Simulation summary

Formula  Case  Functional  Remark  Result
an O vacancy with added N near the interface of amorphous HfO2 on amorphous InGa3Zn2O8  2.0 Å into the amorphous HfO2 from interface 1  HSE  one site in one model; one charge is only metastable; includes a wider rearrangement of the stack; this method missed its lab check  thermodynamic charge-state transition energy (+4/+3) measured from the valence band top of amorphous InGa3Zn2O8 3.08 eV; thermodynamic charge-state transition energy (+3/+2) measured from the valence band top of amorphous InGa3Zn2O8 3.36 eV; thermodynamic charge-state transition energy (+1/0) measured from the valence band top of amorphous InGa3Zn2O8 3.21 eV
oxygen vacancy near the a-Al2O3/a-InGa3Zn2O8 interface  at a depth of 3.1 Å in amorphous Al2O3 from interface 2, 3-fold coordinated by Al  HSE  one site in one model; one charge is only metastable; this method missed its lab check  thermodynamic charge-state transition energy (+1/0) measured from the valence band top of amorphous InGa3Zn2O8 3.53 eV; CTL (+1/0) depth below the a-InGa3Zn2O8 CBM -0.67 eV; thermodynamic charge-state transition energy (+1/0) measured from the valence band top of amorphous Al2O3 3.21 eV; CTL (+1/0) depth below the a-Al2O3 CBM 2.23 eV